Calculations on C replacing O in alpha-alumina (charge -1, spin 1/2, about C2 symmetry, nucleus: O with 4 Al at 1.85 to 1.96 Å, 2.73 Å from the atom with the most spin, mean of 2 alike) with HSE06 hybrid DFT yield an integrated p spin density inside the atomic PAW sphere of 0.025 electrons.

Calculations on Fe replacing Ga in beta-gallium oxide (space group C2/m) (charge 0, spin 5/2, on the Ga site with 6 O at a mean 2.00 Å, about Cs symmetry, nucleus: O with 3 Ga at 1.86 to 2.07 Å and 1 Fe at 2.05 Å, 2.05 Å from the atom with the most spin) with HSE06 hybrid DFT yield an integrated p spin density inside the atomic PAW sphere of 0.068 electrons.

With HSE06 hybrid DFT, we obtain for Fe on Hf's site in HfZrO4 (space group Pc) (polar orthorhombic phase, Hf and Zr in alternate (001) planes, charge 0, spin 3, about C1 symmetry, nucleus: O with 1 Fe at 2.07 Å, 1 Hf at 2.11 Å and 2 Zr at 2.13 to 2.25 Å, 2.07 Å from the atom with the most spin) (remark: a lower, rearranged state exists) an integrated p spin density inside the atomic PAW sphere of 0.086 electrons.

With HSE06 hybrid DFT, we obtain for Co on Ga's site in wurtzite GaN (space group P63mc) (charge 0, spin 2, about Cs symmetry, nucleus: N with 3 Ga at 1.94 to 1.95 Å and 1 Co at 1.96 Å, 1.96 Å from the atom with the most spin, mean of 3 alike) an integrated p spin density inside the atomic PAW sphere of 0.122 electrons.

Calculations on C replacing O adjacent to F replacing O in m-hafnium oxide (charge +2, spin 1/2, on the O site with 3 Hf at a mean 2.08 Å and the O site with 3 Hf at a mean 2.08 Å, about C1 symmetry, nucleus: O with 4 Hf at 2.12 to 2.25 Å, 3.19 Å from the atom with the most spin) with HSE06 hybrid DFT yield an integrated p spin density inside the atomic PAW sphere of 0.009 electrons.

With HSE06 hybrid DFT, we obtain for Al replacing Si adjacent to interstitial Cu in alpha-quartz silica (charge +1, spin 1/2, about C1 symmetry, nucleus: O with 2 Si at 1.68 Å and 1 Cu at 1.92 Å, 1.92 Å from the atom with the most spin) an integrated p spin density inside the atomic PAW sphere of 0.027 electrons.

Calculations on a vacancy of N in beta-Si3N4 (space group P63/m) (charge +2, spin 1/2, on the N site with 3 Si at a mean 1.73 Å, about Cs symmetry, nucleus: N with 3 Si at 1.68 to 1.76 Å, 3.79 Å from the atom with the most spin, mean of 2 alike) with HSE06 hybrid DFT (remark: this charge is never the stable one) yield an integrated p spin density inside the atomic PAW sphere of 0.012 electrons.

With HSE06 hybrid DFT, we obtain for Cu replacing Zn adjacent to F replacing O in wurtzite zinc oxide (space group P6_3mc) (charge +1, spin 1/2, about Cs symmetry, nucleus: O with 1 Cu at 1.87 Å and 3 Zn at 1.97 to 2.01 Å, 1.87 Å from the atom with the most spin, mean of 2 alike) an integrated p spin density inside the atomic PAW sphere of 0.053 electrons.

With HSE06 hybrid DFT, we obtain for interstitial C in monoclinic ZrO2 (space group P21/c) (charge -1, spin 1/2, about C1 symmetry, nucleus: O with 1 C at 1.40 Å and 3 Zr at 2.12 to 2.34 Å, 1.4 Å from the atom with the most spin) (remark: this charge is never the stable one) an integrated p spin density inside the atomic PAW sphere of 0.109 electrons.

With HSE06 hybrid DFT, we obtain for an O antisite on the N site adjacent to interstitial H in sinoite (disilicon dinitride oxide) (charge -1, spin 1/2, about C1 symmetry, nucleus: N with 3 Si at 1.72 to 1.81 Å, 3.58 Å from the atom with the most spin) (remark: this charge is never the stable one) an integrated p spin density inside the atomic PAW sphere of 0.007 electrons.

With HSE06 hybrid DFT, we obtain for N on O's site next to Sn on Ga's site in InGaZnO4 (space group P2/m) (Ga and Zn ordered in rows, charge +1, spin 1/2, on the O site with 2 Ga and 2 Zn at a mean 2.03 Å, about C1 symmetry, nucleus: O with 2 Ga at 1.88 to 2.23 Å and 2 Zn at 1.95 to 1.99 Å, 2.72 Å from the atom with the most spin) an integrated p spin density inside the atomic PAW sphere of 0.041 electrons.

Calculations on a vacancy on the O sublattice in zircon-type hafnium silicate (charge -1, spin 1/2, about Cs symmetry, nucleus: O with 1 Si at 1.63 Å and 2 Hf at 2.11 to 2.22 Å, 2.22 Å from the atom with the most spin) with HSE06 hybrid DFT (remark: this charge is never the stable one) yield an integrated p spin density inside the atomic PAW sphere of 0.001 electrons.

Calculations on C replacing N adjacent to a vacancy on the Al sublattice in wurtzite aluminum nitride (charge -1, spin 1/2, about Cs symmetry, nucleus: N with 3 Al at 1.80 to 1.83 Å, 3.44 Å from the atom with the most spin, mean of 2 alike) with HSE06 hybrid DFT (remark: this charge is never the stable one) yield an integrated p spin density inside the atomic PAW sphere of 0.044 electrons.